DFT results

We ran DFT (PBEsol) on the (11-20) ScNbC₂ surface (R-3m) (thickness t = 4.8 Å) and found that its calculated energy gap is 0.00 eV.

We ran DFT (PBE) on a neutral N vacancy (next to 3 Sc and 3 Y) in YScGaN3 (P3m1) (24-atom cell, from the pure elements) and found that its defect formation enthalpy ΔH_f is 3.88 eV.

When bismuth on the manganese site in MnCr₂S₄ (manganese thiochromite) (I4₁/amd) (substituted fraction x = 1/4) is calculated with DFT-LDA, the lattice constant a is 6.976 angstrom, the average distance from the impurity site to the 4 nearest atoms is 2.581 angstrom and the atomic volume change ΔΩ/Ω_0 is 5.671 %.

We ran optB88-vdW on a 2D form of arsenolamprite (arsenic) (3-layer) and found that its conduction band minimum below the vacuum level is 4.28 eV.

As measured, bulk MgO (rocksalt, Fm-3m) has a band gap of 7.5 eV (approximate value). When the (10-10) h-magnesia surface (P6₃/mmc) (thickness t = 9.1 Å) is calculated with rSCAN, the calculated direct band gap is 3.574 eV.

When germanium on the phosphorus site in Ca₂Sc₂CP₂ (P-6m2) (dopant: Ge, 25%) is calculated with DFT (PBEsol), the average DOS within approximately ±0.4 eV of the Fermi level is 0.286 states/eV per atom.

We ran HSE06@PBE on the (100) InGa₂PAs₂ surface (Imm2) (thickness t = 4.1 Å) and found that its conduction band minimum below the vacuum level is 3.33 eV.

When the (11-20) MgZnO₂ surface (P3m1) (thickness t = 8.2 Å) is calculated with DFT (PBEsol) (remark: doubtful: it includes the strain energy of another functional's geometry), the surface formation energy is 1.38 J/m2.